First-principles data

We ran BLYP on Zr5Se7O (R3m) (remark: doubtful: it includes the strain energy of another functional's geometry) and found that its energy of mixing from Zr5O8 and Zr5Se8 in the R-3m structure is -1.508 meV/atom. We ran BLYP on Zr5SeO7 (R3m) (remark: doubtful: it includes the strain energy of another functional's geometry) and found that its energy of mixing from Zr5O8 and Zr5Se8 in the R-3m structure is 74.28 meV/atom.